Calculated properties

Formula	Space group	Functional	Result
Cu2LaSbO2SSe	Imm2	HSE06 hybrid DFT	average distance from La to its 4 nearest neighbors 2.487 Å
La2BiSn3O6Br3	Cm	HSE06 hybrid DFT	average distance from La to its 4 nearest neighbors 2.395 Å; average distance from Bi to its 4 nearest neighbors 2.246 Å